Computed values

Task: estimate the binary-encounter-Bethe (BEB) theory on Hartree-Fock orbitals with an ωB97M-V threshold result for gaseous [CuBr]2 (name: copper monobromide dimer) (remark: not checked against measurements; Hartree-Fock's electronic state may differ from DFT's).
Answer: electron-impact ionisation rate coefficient for Maxwellian electrons at kT = 2 eV 3.7e-16 m³/s, electron-impact ionisation rate coefficient for Maxwellian electrons at kT = 3 eV 2.9e-15 m³/s, electron-impact ionisation rate coefficient for Maxwellian electrons at kT = 5 eV 1.8e-14 m³/s and electron-impact ionisation rate coefficient for Maxwellian electrons at kT = 10 eV 8.9e-14 m³/s

Q: What does ωB97M(2)//PBE0-D3(BJ) give for the gas-phase reaction Zn(EtCp)2 → Zn(EtCp) + EtCp (remark: not checked against measurements)?
A: The bond strength as the dissociation enthalpy at T = 298 K is 251.6 kJ/mol.

Q: What does rev-vdW-DF2 give for the surface reaction CHCH2OH_ads → CCH2OH_ads + H_ads on single-crystal Co(0001)?
A: The C-H bond length in the transition state (breaking bond) is 1.56 Å, the magnitude of the imaginary vibrational wavenumber at the saddle point, slab kept rigid is 669 1/cm, the net QTAIM charge on the adsorbate in the transition state is -0.49 e and the ZPVE correction to the forward barrier height is -0.11 eV.

Q: What does PBEsol on HSE06 geometries give for Ge on Si's site next to interstitial H in diamond cubic Si [Fd-3m] (charge 0, spin 1/2, about C3v symmetry, nucleus: Si with 4 Si at 2.35 to 2.36 Å, 5.75 Å from the atom with the most spin, mean of 3 alike) (remark: this charge is never the stable one; probably depends on the cell's size)?
A: The net spin within the atom's Voronoi cell is 0.004 electrons.

Task: estimate the r2SCAN+rVV10 result for the point defect Ti_Ge in cristobalite-like GeSe2 [I-42d, #122] (remark: the spin is unsure).
Answer: number of unpaired electrons in the 0 charge state 0.0, number of unpaired electrons in the -1 charge state 1, number of unpaired electrons in the -2 charge state 0.0 and on-site magnetic moment of Ti in the -1 charge state, integrated over the PAW sphere 0.70 Bohr magnetons

Q: What does harmonic transition-state theory on r2SCAN+rVV10//rev-vdW-DF2 give for the reaction SiIOCH(CH2N(CH3)2)(CH3)* → dmap* + SiI* on Si-terminated NiSi2(111) (dmap: 1-dimethylamino-2-propoxide) (remark: the same calculation in rev-vdW-DF2 missed its lab check on barriers)?
A: The log10(k1/s⁻¹), forward step, T = 200 °C is 10.5, the log10(k1/s⁻¹), forward step, T = 300 °C is 10.9, the log10(k1/s⁻¹), forward step, T = 400 °C is 11.1 and the log₁₀(k_−1/s⁻¹), reverse step, per site with θ = 1 for each reacting adsorbate, T = 300 °C is 7.0.

Q: What does RPBE//r2SCAN+rVV10 give for the reaction N-H* + HfCl4 → N-HfCl3* + HCl (first ligand exchange) on aminated monoclinic HfO2(001), with 3.8 bridging NH2 and 3.8 bridging OH per nm² (1.06 nm² cell) (remark: not checked against measurements; other bonds change too)?
A: The net reaction energy including product desorption, from separated reactants to separated products is 1.25 eV, the reaction energy to the adsorbed product state, referenced to the separated reactants, before desorption is 1.45 eV and the desorption energy of the gaseous product is -0.20 eV.

Q: What does rev-vdW-DF2//r2SCAN+rVV10 give for the reaction SiHCl3(g) → SiHCl2* + Cl* (dissociative adsorption; SiHCl2 goes to the Ge atom and Cl to the Si atom) at the two atoms of one dimer (bare Ge and bare Si) on Ge(001)-(2×1) with all other surface sites capped by H (2.56 nm² cell) (remark: not checked against measurements)?
A: The binding energy before reaction (negative if bound) is -0.40 eV and the overall reaction energy, from the separated reactants to the product is -1.81 eV.

Task: estimate the r²SCAN result for B-doped monoclinic Hf0.5Zr0.5O2 (P21/c) with B on 12.5% of cation sites and charge-compensating vacancies on 3.12% of O sites (stress-free, one quasi-random Hf14Zr14B4O62 cell) (remark: not checked against measurements).
Answer: energy relative to the polar orthorhombic Pca2_1 phase -67.8 meV per formula unit

Task: estimate the PBE0-D3(BJ)/SMD//B3LYP-D4 result for H3PO4-induced splitting of Si(GeH3)(OH)2-GeH3 (SiGe model cluster) at its Si–Ge bond under aqueous conditions (3 further explicit waters, etchant at 1 mol/L, associative path) (remark: this method missed its lab check; the change with temperature is unreliable; ωB97M-V's barriers for Ge and SiGe are far above those from measured etch rates).
Answer: lg(k/s⁻¹) per bond from Eyring theory at 80 °C and c(etchant) = 1 mol/L 0.0 and lg(k/s⁻¹) per bond from Eyring theory at 160 °C and c(etchant) = 1 mol/L 0.2

Task: estimate the HSE result for the point defect V_Ge in rutile GeO2 (in its lowest form at each charge) (remark: the same atoms are lower as another defect; a doubtful state; the supercell may bias an open shell's anisotropy; not checked against measurements).
Answer: biaxial strain coefficient of the formation energy, (001) plane, tensile strain positive, charge state q = 0 -313 meV/% and strain derivative of the defect formation energy under uniaxial tension along [100], charge state 0 -86 meV/%

Q: What does HSE06 on r2SCAN geometries give for an O atom (bonded to 2 In and 2 Zn at 1.90 to 2.25 Å) in amorphous oxide with a metal composition of In:Ga:Zn = 2:1:1 (defect-free, quenched sample 7) (remark: such values missed their lab check; a learned potential made the glass; the sign means little, as η is near 1)?
A: The ¹⁷O quadrupolar coupling constant C_Q is -1.46 MHz.

Q: What does r2SCAN with spin–orbit coupling + Boltzmann transport with a constant relaxation time give for CaAuIn2 [Cmcm, #63] (r2SCAN structure, axes a < c < b) (remark: the same calculation in r2SCAN missed its lab check on Hall coefficients for a constant mean free path)?
A: The ordinary Hall coefficient for B ∥ a and ωcτ ≪ 1 at 295 K (RH < 0 for electrons) is 0.020 ×10⁻¹⁰ m³/C, the ordinary RH (B ∥ b, B → 0, 295 K) is 5.21 ×10⁻¹⁰ m³/C, the low-field ordinary RH (295 K, H ∥ c) is 4.55 ×10⁻¹⁰ m³/C and the ordinary Hall coefficient R0 in the weak-field limit at 295 K, averaged over directions (negative for electron-like carriers) is 3.26 ×10⁻¹⁰ m³/C.

Task: estimate the r2SCAN+rVV10 result for the reaction O-H* + O-GaMe2* → (O)2GaMe* + CH4 (later ligand exchange; following O-H* + GaMe3 → O-GaMe2* + CH4; the grafted Ga is bonded to one O and one OH of the surface) on hydroxylated α-Al2O3(0001) surface (15.3 bridging OH nm⁻²) (1.37 nm² cell) (remark: this method missed its lab check on barriers).
Answer: energy barrier 1.31 eV and reverse barrier height with respect to the products in their adsorbed state 1.87 eV

Task: estimate the r²SCAN result for an O vacancy with added H near the interface of SiO2 on the polar faces of GaN (0.7 Å into the amorphous SiO2 from interface 1, the Ga face, (0001), of GaN against SiO2) (remark: one site in one model; includes a wider rearrangement of the stack; the same calculation in HSE06 missed its lab check).
Answer: (+1/-1) charge transition level above the VBM of GaN 1.98 eV

Task: estimate the RPBE//rev-vdW-DF2 result for the reaction MoO2Br2(g) + 2 H2(g) + 2/3 NH3(g) → Mo(s) + 1/3 N2(g) + 2 HBr(g) + 2 H2O(g) (remark: this method missed its lab check, putting depositions too far uphill).
Answer: reaction energy (electronic) 1.41 eV, free energy of reaction, ΔGr, at 200 °C and a partial pressure of 1 bar for each gas 1.03 eV, free energy of reaction, ΔGr, at 300 °C and a partial pressure of 1 bar for each gas 0.92 eV and free energy of reaction, ΔGr, at 400 °C and a partial pressure of 1 bar for each gas 0.82 eV

Task: estimate the rev-vdW-DF2 result for the step in which adsorbed IrCl(CO)3 and adsorbed B react to give adsorbed Ir(CO)3 and adsorbed BCl on Ir(111) (remark: this method puts whole depositions too far uphill).
Answer: reaction energy with each species adsorbed separately -0.80 eV

Task: estimate the transition-state theory on HSE06-D3(BJ)//r2SCAN+rVV10 result for tetrakis(dimethylamido)hafnium adsorbed on a full inhibitor layer of aniline (bound by aniline + OH* → C6H6N* + H2O; 4.2 per nm²) on Cu2O(100) surface bearing 5.6 bridging OH groups per nm², representing the native oxide of copper (1.43 nm² cell) (remark: not checked against measurements; with estimated vibrations).
Answer: Arrhenius activation energy of molecular desorption at 250 °C 0.64 eV, common logarithm of k_des in s⁻¹ for the molecularly adsorbed species leaving intact at 150 °C 11.4 and common logarithm of k_des in s⁻¹ for the molecularly adsorbed species leaving intact at 250 °C 12.9

Q: What does optB88-vdW//rev-vdW-DF2 give for the surface reaction CH3CH_ads → CH3C_ads + H_ads on single-crystal Cu(111) (remark: the same calculation in rev-vdW-DF2 missed its lab check)?
A: The activation energy from the adsorbed reactant is 0.80 eV.

Q: What does LDA on r2SCAN+rVV10 geometries give for polar orthorhombic Pca2₁ Hf0.5Zr0.5O2 with La on an Hf site paired with a vacant O site at the 180° domain wall on (110) (with the tetragonal pattern reversed and the polar layers in register, cations ordered in planes that alternate along c, charge +1, defect at (0, 0, 0) and (0.25, -0.25, 0.25) of the non-polar parent's cell, 3-fold O site, one defect per 74 Å² of wall) (remark: not checked against measurements; the defect changes its form as the wall passes; uncorrected for its images' field, which can attract the wall)?
A: The magnitude of ΔE between the domains on either side of the wall is 0.000 eV.

Task: estimate the RPBE + dilute-defect thermodynamics result for interstitial Zr in Al3Zr [I4/mmm] (D023 structure) (remark: not checked against measurements).
Answer: effective energy of formation of the defect at low temperature, stoichiometric crystal 3.53 eV

Q: What does r²SCAN give for silicon-on-molybdenum-site plus molybdenum monovacancy pair in Mo3Si [Pm-3n, #223] (remark: not checked against measurements)?
A: The volume of migration is 1.8 Å^3, the harmonic transition state theory (hTST) attempt frequency is 4.5 THz and the magnitude of the imaginary frequency at the saddle point is 1.6 THz.

Q: What does r2SCAN-D4//ωB97X-D3(BJ) give for the gas-phase dissociative electron attachment e⁻ + InMe2(SiH3) → InMe(SiH3) + CH3⁻ (remark: not checked against measurements)?
A: The Eth (thermochemical, 0 K) is 2.52 eV.

Task: estimate the ωB97M-V/SMD//B3LYP-D4 result for the neutral aqueous hydrolysis of Si(SiH3)F2-H (a molecular model of silicon) at the Si–H bond (3 further explicit waters, in pure water, associative path) (remark: this method missed its lab check).
Answer: electronic complexation energy (reactant complex minus separated reactants) -25.9 kJ/mol, electronic energy ΔE of transition state 1 (2 hydrogen transfers and Si–O bond formation) referenced to the free reactants 2.2 kJ/mol, electronic energy of the adduct intermediate relative to the separated reactants -26.8 kJ/mol, electronic energy change from the separated reactants to the second transition state, in which the Si–H bond is cleaved and H is transferred 25.4 kJ/mol and ΔEel(separated reactants → product complex) -96.7 kJ/mol